First-principles data

We ran DD-RSH-CAM with spin-orbit coupling on AgTaF8 (Cmcm) and found that its calculated bandgap is 6.11 eV.
When In2SeS2 (P-3m1) is calculated with HSE, the calculated bandgap is 1.76 eV.
When Sr8Ca8Y7BeRu8O48 (P1) is calculated with r²SCAN, the calculated bandgap is 0.00 eV.
We ran r²SCAN+rVV10 on Sc2S3 (discandium trisulfide) (Cm) and found that its calculated bandgap is 1.33 eV. As measured, Sc2S3 (Fddd) has a band gap of 2.8 eV.
We ran HSE on Ca7SnGe8F48 (R3) and found that its calculated bandgap is 6.20 eV.
When PbTiO4 (P2/c) is calculated with r²SCAN+rVV10, the calculated bandgap is 2.05 eV.
When Hf7Rh2B11 (Pmmm) is calculated with r²SCAN, the calculated bandgap is 0.00 eV.
We ran DD-r²SCANH with spin-orbit coupling on GeSb2Br2 (P-3m1) and found that its calculated bandgap is 0.87 eV.
We ran DD-r²SCANH with spin-orbit coupling on MgGe3Se6 (R3) and found that its calculated bandgap is 0.71 eV.
When BaSrC3 (C2/m) is calculated with HSE, the calculated bandgap is 0.91 eV.
When La2Ir2O7 (Pnnm) is calculated with r²SCAN (remark: without spin-orbit coupling), the calculated bandgap is 0.11 eV.
We ran HSEsol on ordered In0.5Al0.5N (Pna21) and found that its calculated bandgap is 2.87 eV. As measured, In0.5Al0.5N (alloy, wurtzite, P63mc) has an optical gap of 2.56 eV (film, sputtered on sapphire, degenerate n-type 10^20-10^21 cm-3, Burstein-Moss shifted).
We ran HSE on Ta2Te3 (C2/m) and found that its calculated bandgap is 0.00 eV.
When K2HfO3 (P63/mcm) is calculated with HSE, the calculated bandgap is 5.79 eV.
When orthorhombic perovskite scandium orthoaluminate is calculated with HSEsol, the calculated bandgap is 6.60 eV.
We ran HSE on SrTe2O7 (P212121) and found that its calculated bandgap is 3.43 eV.
We ran r²SCAN on CaSc2O4 (Cmcm) and found that its calculated bandgap is 3.31 eV.
We ran HSE on SrMo2O7 (P-1) and found that its calculated bandgap is 3.16 eV.
We ran DD-r²SCANH with spin-orbit coupling on ordered AlSb0.5As0.5 (I-42d) and found that its calculated bandgap is 1.88 eV.
When CaCuO2 (P4/mmm) is calculated with HSE, the calculated bandgap is 2.36 eV. Experiment gives CaCuO2 (P4/mmm) a band gap of 1.5 eV.
When Ag2CdSiTe2Se2 (C2) is calculated with r²SCAN+rVV10, the calculated bandgap is 0.81 eV.
We ran r²SCAN+rVV10 on NbMo3O11 (P21/c) and found that its calculated bandgap is 0.00 eV.
We ran r²SCAN+rVV10 on Hf10PdZn3Pb2 (Amm2) and found that its calculated bandgap is 0.00 eV.
We ran HSE on HgNb6S14 (P1) and found that its calculated bandgap is 0.24 eV.